Calculated properties

r²SCAN gives PdNiCo$_{4}$Y$_{6}$ (I4/mmm) a DOS within ~0.4 eV of E$_{F}$ of 0.455 states/eV per atom, a degree of spin polarisation around E$_{F}$ of 21.53 %, a highest phonon frequency at q = 0 for the cell used in the calculation of 192.2 cm⁻¹, a largest local magnetic moment (spin contribution) of 1.358 μB and an enthalpy of mixing ΔH$_{mix}$ from the P4/mmm end members Y$_{3}$Co$_{2}$Ni and Y$_{3}$Co$_{2}$Pd of 4.618 meV per atom.